Simulation summary

When the (1 1 0) face of tetragonal Ti2NbCN2 (I4mm, No. 107) (10.7 Å thick film) is calculated with r2SCAN+SOC, the electronic DOS in a window of about ±0.2 eV centered on the Fermi energy is 0.361 states/eV per atom. When Mn3Al9Si (P63/mmc) is calculated with LDA (remark: doubtful: it includes the strain energy of another functional's geometry), the formation energy from the elements is -0.29 eV/atom. When the (0 1 0) face of monoclinic Pd-Cu-Sn compound Pd4CuSn (C2/m, No. 12) (12.9 Å thick film) is calculated with HSE06, the electron work function is 4.49 eV. We ran r2SCAN+D3(BJ) on a sheet of GaSF (P3m1) (1 layer) (remark: doubtful) and found that its E_vac − E_CBM is 3.25 eV. We ran r2SCAN on a neutral missing nitrogen atom (Va_N) (site 3 of 5) in triclinic Zr5V2C2N5 (P1, No. 1) (supercell of 28 atoms) and found that its average nearest-neighbor outward relaxation at the defect site is 0.045 Å. When a 2D sheet of triclinic VTeSe4 (P-1, No. 2) (1-layer-thick film) is calculated with r2SCAN+rVV10 (remark: doubtful: it includes the strain energy of another functional's geometry), the formation energy from the elements is -0.26 eV/atom. We ran PET-OMAD-S (machine-learned potential) on the (0 0 1) face of orthorhombic Ba-Rh-In compound BaRhIn2 (Cmcm, No. 63) (4.0 Å thick film) and found that its surface energy is 0.89 J m-2. We ran HSE06 on a neutral fluorine interstitial (F_i) in monoclinic actinium zinc manganese oxide (Ac2ZnMnO6) (C2/m, No. 12) (supercell of 30 atoms) (remark: doubtful) and found that its calculated widest DOS gap near the Fermi level E_F is 1.962 eV. We ran r2SCAN+rVV10 on Ti3IrO (Cmcm) (remark: doubtful: it includes the strain energy of another functional's geometry) and found that its formation energy from the elements is -1.63 eV/atom. We ran r2SCAN+SOC on the (1 0 0) face of tetragonal barium niobium rhodium arsenide (BaNbRhAs2) (I-4m2, No. 119) (12.2 Å thick film) (remark: doubtful: it includes the strain energy of another functional's geometry) and found that its surface energy is 1.20 J m-2. We ran r2SCAN+rVV10 on tetragonal Ti-Ta-Fe compound TiTa2Fe3 (P4/mmm, No. 123) (remark: doubtful) and found that its electronic DOS in a window of about ±0.4 eV centered on the Fermi energy is 0.653 states/eV per atom, its spin polarisation of the electronic states near the Fermi level is 42.48 % and its max. atomic spin moment m_s is 1.480 μB. We ran LDA on the (11-20) face of trigonal sodium lithium beryllium phosphide (NaLiBe2P2) (P-3m1, No. 164) (3.6 Å thick film) and found that its VBM depth below vacuum is 4.42 eV. When the (1 0 0) face of monoclinic RuNiGeSi (P21, No. 4) (9.3 Å thick film) is calculated with r2SCAN, the electronic DOS in a window of about ±0.2 eV centered on the Fermi energy is 0.535 states/eV per atom. We ran HISS on a neutral zirconium-on-tin antisite defect (Zr_Sn) in hexagonal Zr-Mn-Sn compound Zr6MnSn2 (P-62m, No. 189) (supercell of 27 atoms) and found that its electronic DOS in a window of about ±0.4 eV centered on the Fermi energy is 0.783 states/eV per atom. We ran r2SCAN+rVV10 on a tellurium-on-arsenic substitution (Te_As) in tetragonal BaGe2As2 (P42mc, No. 105) (1 in every 16 substituted) and found that its substitution energy E_sub is 0.36 eV. We ran PBEsol on Mo2IrRh (Pmm2) and found that its electronic DOS in a window of about ±0.4 eV centered on the Fermi energy is 0.751 states/eV per atom. We ran r2SCAN on Y6C2N (C2/m) and found that its cell parameter a is 15.87 Å, its unit cell dimension b is 3.586 Å and its unit cell dimension c is 7.316 Å. When hexagonal YGaO3 (P63cm, No. 185) is calculated with LDA (remark: doubtful: it includes the strain energy of another functional's geometry), the formation energy from the elements is -3.14 eV/atom. When cubic Zr-Au-Zn compound ZrAuZn2 (F-43m, No. 216) is calculated with PET-OMat-S (machine-learned potential), the longitudinal acoustic velocity (polycrystalline average) is 3.805 km/s, the transverse acoustic velocity v_T in polycrystalline form is 1.552 km/s and the Debye temperature derived from elastic moduli is 201.9 K. We ran PBEsol on a nickel-on-rhodium substitution (Ni_Rh) in cubic Sc-Hf-Ir-Rh compound ScHfIrRh (F-43m, No. 216) (1 in every 8 substituted) and found that its electronic DOS in a window of about ±0.4 eV centered on the Fermi energy is 0.623 states/eV per atom. We ran HISS+SOC on trigonal cesium gallium bismuth hydride (CsGaBiH) (P3m1, No. 156) (remark: doubtful: the k-mesh, or the interpolation on it, may be too coarse) and found that its cell volume per atom is 30.1 Å³ per atom. We ran r2SCAN on a neutral gold-on-zirconium antisite defect (Au_Zr) in trigonal Zr-Au-Ga compound ZrAuGa (P3m1, No. 156) (54-site supercell, all Δμ = 0 relative to the elemental phases) and found that its formation energy is 2.57 eV. We ran HSE06 on the (100) surface of Ni2AuIn2 (P4/mbm) (10.3 Å film) and found that its electronic DOS in a window of about ±0.2 eV centered on the Fermi energy is 0.393 states/eV per atom. We ran HSE06 on Hf substituting for Zr (7-fold site) in Zr5Te4 (I4/m) (1 in 15) and found that its electronic DOS in a window of about ±0.4 eV centered on the Fermi energy is 0.526 states/eV per atom.